Simulation summary

* tetragonal P42/nmc Hf$_{0.5}$Zr$_{0.5}$O$_2$ with Na substituting 6.25% of the cation sites and charge-compensating vacancies on 4.69% of the O sites, zero stress, one Hf$_{15}$Zr$_{15}$Na$_2$O$_{61}$ special quasirandom structure (SQS): r2SCAN (remark: not checked against measurements; the tetragonal cell is distorted, and is tetragonal only on average) pseudocubic short-axis length 5.110 Å, middle pseudocubic lattice parameter 5.116 Å, maximum pseudocubic lattice parameter 5.139 Å
* antipolar o-ZrO$_2$ (Pbca) with 6.25% Ga cation substitution compensated by 1.56% vacancies on the O sublattice, epitaxially strained to the (001) plane of the polar phase at +3% biaxial strain, in its own lowest-energy orientation, single Zr$_{30}$Ga$_2$O$_{63}$ SQS: LDA (remark: not checked against measurements) pseudocubic short-axis length 4.850 Å, middle pseudocubic lattice parameter 5.157 Å, maximum pseudocubic lattice parameter 5.353 Å
* non-polar orthorhombic (Pbcn) HfO2 with Ba on 6.25% of the cation sites and compensating vacancies on 3.12% of the O sites, clamped to the polar phase's (111) plane at +2% biaxial strain, in its own lowest orientation, one quasi-random Hf30Ba2O62 cell: PBEsol (remark: not checked against measurements) pseudocubic short-axis length 5.049 Å, middle pseudocubic lattice parameter 5.237 Å, maximum pseudocubic lattice parameter 5.452 Å
* tetragonal P42/nmc HfO$_2$ with Be substituting 3.12% of the cation sites and charge-compensating vacancies on 1.56% of the O sites, epitaxially strained to the (111) plane of the polar phase at 0% biaxial strain, in its own lowest-energy orientation, single Hf$_{31}$BeO$_{63}$ SQS: r2SCAN (remark: not checked against measurements; the tetragonal cell is distorted, and is tetragonal only on average) pseudocubic short-axis length 5.059 Å, middle pseudocubic lattice parameter 5.084 Å, maximum pseudocubic lattice parameter 5.184 Å
* HfO$_2$ in the antipolar Pbca structure with a cation-site Ti doping level of 12.5%, epitaxially strained to the (001) plane of the polar phase at +2% biaxial strain, in its own lowest-energy orientation, single Hf$_{28}$Ti$_4$O$_{64}$ SQS: PBEsol (remark: not checked against measurements) pseudocubic short-axis length 4.878 Å, middle pseudocubic lattice parameter 5.077 Å, maximum pseudocubic lattice parameter 5.312 Å
* antipolar o-Hf$_{0.5}$Zr$_{0.5}$O$_2$ (Pbca) with 6.25% Ca cation substitution compensated by 3.12% vacancies on the O sublattice, epitaxially strained to the (001) plane of the polar phase at -2% biaxial strain, in its own lowest-energy orientation, single Hf$_{15}$Zr$_{15}$Ca$_2$O$_{62}$ SQS: r²SCAN+rVV10 (remark: not checked against measurements) pseudocubic short-axis length 4.944 Å, middle pseudocubic lattice parameter 5.152 Å, maximum pseudocubic lattice parameter 5.269 Å
* antipolar orthorhombic (Pbca) HfO2 with Ca on 6.25% of the cation sites and W on 6.25% of the cation sites, stress-free, one quasi-random Hf28Ca2W2O64 cell: r²SCAN+rVV10 (remark: not checked against measurements) pseudocubic short-axis length 5.000 Å, middle pseudocubic lattice parameter 5.059 Å, maximum pseudocubic lattice parameter 5.219 Å
* antipolar orthorhombic (Pbca) Hf0.5Zr0.5O2 with Al on 3.12% of the cation sites and P on 3.12% of the cation sites, stress-free, one quasi-random Hf15Zr15AlPO64 cell: r2SCAN (remark: not checked against measurements) pseudocubic short-axis length 5.024 Å, middle pseudocubic lattice parameter 5.082 Å, maximum pseudocubic lattice parameter 5.244 Å